Simulation summary

We ran DFT (r2SCAN) on AlGa7 in P-6m2, hexagonal and found that its density of states within about 0.2 eV of the Fermi level is 0.382 states/eV per atom.
We ran DFT-LDA on Pt3Cd in Pm-3m and found that its density of states within about 0.2 eV of the Fermi level is 0.883 states/eV per atom and its mean Fermi velocity is 4.471 10⁵ m/s.